According to PBEsol+D3, CsK2Au3C6 (#12) (remark: doubtful: it includes the strain energy of another functional's geometry) has a mixing energy relative to CsAuC2 and KAuC2 in the P4/mmm structure of 14.06 meV atom⁻¹.